Simulation summary

When the Sn_Hf–V_O pair in m-HfO2 (on O bonded to 3 Hf at 2.08 Å on average, magnetization 0 μB per cell at charge 0 and 1 μB per cell at charge -1) is calculated with HISS (remark: such barriers missed their lab check, and real ones can be far lower), the classical capture barrier from the configuration-coordinate curves (electron capture at charge 0) is 0.00 eV and the Marcus capture barrier (electron capture at charge 0) is 0.00 eV.